Computed values

- NbTlTe2 (space group R3m): r²SCAN width of the hyperbolic range of photon energy 0.00 eV, chroma C* 9, lightness L* 72, redness a* -9, yellowness b* 2, least plasma energy over polarisations 1.16 eV
- C15 Laves phase Pd2Ba: r²SCAN width of the hyperbolic range of photon energy 0.00 eV, chroma C* 5, lightness L* 77, redness a* 0.00, yellowness b* 5, least plasma energy over polarisations 2.00 eV
- InHgMg (space group P4mm): r²SCAN width of the hyperbolic range of photon energy 0.00 eV, chroma C* 1, lightness L* 96, redness a* 0.00, yellowness b* 1, least plasma energy over polarisations 5.97 eV
- AuPtSc2 (space group Fm-3m): r²SCAN width of the hyperbolic range of photon energy 0.00 eV, chroma C* 31, lightness L* 68, redness a* 14, yellowness b* 28, least plasma energy over polarisations 6.17 eV
- L12 Al3Zr (space group Pm-3m): r²SCAN width of the hyperbolic range of photon energy 0.00 eV, chroma C* 3, lightness L* 73, redness a* 1, yellowness b* -3, least plasma energy over polarisations 6.80 eV
- CuCaP (space group P6_3/mmc): r2SCAN+rVV10 width of the hyperbolic range of photon energy 0.00 eV, chroma C* 1, lightness L* 75, redness a* 1, yellowness b* 0.00, share of sunlight that a flat surface absorbs 60 %
- Cr2AlB2 (space group Cmmm): r²SCAN width of the hyperbolic range of photon energy 0.03 eV, chroma C* 7, lightness L* 79, redness a* -1, yellowness b* 7, least plasma energy over polarisations 1.09 eV
- IrPd2Te4 (space group P2/m): r2SCAN+rVV10 width of the hyperbolic range of photon energy 0.00 eV, chroma C* 3, lightness L* 77, redness a* 0.00, yellowness b* 3, least plasma energy over polarisations 2.92 eV
- Mg30Ba5P7 (space group P4/mmm): r²SCAN width of the hyperbolic range of photon energy 0.00 eV, chroma C* 12, lightness L* 88, redness a* -1, yellowness b* 12, least plasma energy over polarisations 0.26 eV
- Pd2InTe (space group Fm-3m): r2SCAN+rVV10 width of the hyperbolic range of photon energy 0.00 eV, chroma C* 10, lightness L* 73, redness a* -5, yellowness b* -8, least plasma energy over polarisations 4.69 eV
- SnBa (space group Pm-3m): r²SCAN width of the hyperbolic range of photon energy 0.00 eV, chroma C* 12, lightness L* 78, redness a* 11, yellowness b* 6, least plasma energy over polarisations 5.13 eV
- InCa (space group Pm-3m): r²SCAN width of the hyperbolic range of photon energy 0.00 eV, redness a* 10, yellowness b* 2, least plasma energy over polarisations 6.38 eV, share of sunlight that a flat surface absorbs 33 %, plasmonic quality −ε1/ε2 at 633 nm 1.00
- PtNaSb (space group F-43m): r²SCAN width of the hyperbolic range of photon energy 0.00 eV, chroma C* 36, lightness L* 84, redness a* 1, yellowness b* 36, least plasma energy over polarisations 6.30 eV
- NiCu4Zn (space group Cmmm): r²SCAN width of the hyperbolic range of photon energy 0.00 eV, chroma C* 5, lightness L* 85, redness a* 0.00, yellowness b* 5, least plasma energy over polarisations 6.62 eV
- Ga7Pt2Ca (space group I4/mmm): r²SCAN width of the hyperbolic range of photon energy 0.00 eV, chroma C* 4, lightness L* 84, redness a* -2, yellowness b* 3, least plasma energy over polarisations 4.94 eV
- PdNb3 (space group Pm-3n): r²SCAN width of the hyperbolic range of photon energy 0.00 eV, chroma C* 2, lightness L* 85, redness a* -1, yellowness b* -1, least plasma energy over polarisations 3.01 eV
- 1T-TaS2 (space group P-3m1): r²SCAN width of the hyperbolic range of photon energy 0.29 eV, chroma C* 22, lightness L* 71, redness a* -3, yellowness b* 21, least plasma energy over polarisations 2.17 eV
- Na2Pd (space group I4/mcm): r²SCAN width of the hyperbolic range of photon energy 0.00 eV, chroma C* 5, lightness L* 80, redness a* 1, yellowness b* 5, least plasma energy over polarisations 4.02 eV
- Mg2Cu3Si (space group P63/mmc): r²SCAN width of the hyperbolic range of photon energy 0.00 eV, chroma C* 5, lightness L* 83, redness a* -4, yellowness b* -2, least plasma energy over polarisations 4.61 eV
- W2BaP2 (space group I4/mmm): r²SCAN width of the hyperbolic range of photon energy 0.00 eV, chroma C* 3, lightness L* 72, redness a* 0.00, yellowness b* -3, least plasma energy over polarisations 1.18 eV
- Hg2Mg2Li (space group P4/mbm): r²SCAN width of the hyperbolic range of photon energy 0.00 eV, chroma C* 3, lightness L* 90, redness a* 2, yellowness b* 3, least plasma energy over polarisations 5.91 eV
- NbTiB2F2 (space group P3m1): r2SCAN+rVV10 width of the hyperbolic range of photon energy 0.48 eV, chroma C* 12, lightness L* 75, redness a* -5, yellowness b* 11, least plasma energy over polarisations 0.24 eV
- PbCaSr (space group P6_3/mmc): r²SCAN width of the hyperbolic range of photon energy 0.00 eV, chroma C* 6, lightness L* 80, redness a* -6, yellowness b* 3, share of sunlight that a flat surface absorbs 52 %
- Nb8Ba5O18 (space group P4/mmm): r²SCAN width of the hyperbolic range of photon energy 0.00 eV, chroma C* 10, lightness L* 51, redness a* -3, yellowness b* 10, least plasma energy over polarisations 2.00 eV